Calculated properties

According to r2SCAN+U+rVV10, the sodium silver vanadium chloride Na₄AgVCl₈ in Cmmm has an average Bader volume of Na of 9.0 Å3, an average Bader volume of Ag of 20.3 Å3, an average Bader volume of V of 9.5 Å3 and an average Bader volume of Cl of 32.1 Å3. According to r2SCAN+rVV10, C12H14BrNO2 in P21 has an average Bader volume of C of 9.2 Å3, an average Bader volume of H of 6.2 Å3, an average Bader volume of O of 16.0 Å3, an average Bader volume of N of 10.8 Å3 and an average Bader volume of Br of 35.2 Å3. At the DFT-r2SCAN level, MgPdPtGa in F-43m shows an average Bader volume of Mg of 5.0 Å3, an average Bader volume of Pd of 18.9 Å3, an average Bader volume of Pt of 23.3 Å3 and an average Bader volume of Ga of 12.5 Å3. At the DFT-r2SCAN level, the Hf-Ga-Al compound Hf₃Ga₂Al₂ in Immm shows an average Bader volume of Hf of 16.9 Å3, an average Bader volume of Ga of 21.3 Å3 and an average Bader volume of Al of 16.0 Å3.